DFT results

compound; space group; case; theory; remark; result
H at an interstitial site in amorphous In-W-Zn oxide (In:W:Zn = 3:1:2 at. ratio); -; number of atoms: 155, sample index: 5, Fermi level: CBM, reference: ½H2; HSE06 (relaxed in HSE06); "a learned potential made the glass; not checked against measurements; includes a lasting rearrangement of the glass"; formation energy at the energetically preferred site for a hydroxyl beside a pair of trapped electrons, net charge -1 -1.49 eV
3C-SiC (F-43m) with Tl on 1.56% of the C sites (7.6×10²⁰ cm⁻³); -; periodic array of neutral dopants, at the undoped r2SCAN lattice, no spin-orbit coupling; LAK on r²SCAN geometries; not checked against measurements; "unfolded valence-band dispersion velocity relative to the undoped valence band, at the energy where one hole per dopant would be accommodated 0.88; spectral weight kept by the valence band after unfolding, at the nominal EF for one hole per dopant 82 %; atom-projected Tl fraction of the valence band at EF for a hole density equal to the dopant density 0.5 %; valence-band projection onto the replaced host atom prior to doping, at the Fermi level of one hole per dopant 1.1 %"
initially bare monoclinic WO3(001), after adsorbing 5.5 HF per nm²; -; 1.08 nm² cell; r²SCAN+rVV10; -; "avg. Bader partial charge, added H on 1 O 0.68 e; r(H-O), average bond length for added H atoms bonded to 1 O 1.011 Å"
HfSi2; Cmcm; free-standing 1.09 nm thick (001) film, 6 atomic layers; PBEsol on rescaled r²SCAN geometries; this method missed its lab check on elements' work functions; WF 4.35 eV